{"formula": "CdSn2ZnO4", "sg": "Pm", "xc": "optB88-vdW", "me* [mₑ]": 0.26}
{"formula": "KNaZnS2", "sg": "C2/c", "xc": "r²SCAN", "me* [mₑ]": 0.29}